Simulation summary

A Tc atom occupying an Al lattice site in wurtzite AlN in P63mc (charge +2, spin 1, about C3v symmetry, nucleus: Al with 4 N at 1.86 to 1.97 Å, 3.07 Å from the atom with the most spin, mean of 3 alike) was studied in DD-PBE0 on HSE06 geometries (remark: the isotropic part lacks core polarization), where its isotropic ²⁷Al HFCC equals 12.0 MHz and its axial part b of the aluminum-27 hyperfine interaction (A∥ = A_iso + 2b) equals 1.49 MHz.
Within r2SCAN on HSE06 geometries, the Ru interstitial in α-Al2O3 in R-3c (charge 0, spin 1, about S6 symmetry, nucleus: Al with 6 O at 1.84 to 2.13 Å and 1 Ru at 2.20 Å, 2.2 Å from the atom with the most spin, mean of 2 alike) (remark: the ground state is unsure; the isotropic part lacks core polarization) is found to have an isotropic ²⁷Al HFCC of -25.0 MHz and an axial part b of the aluminum-27 hyperfine interaction (A∥ = A_iso + 2b) of 0.73 MHz.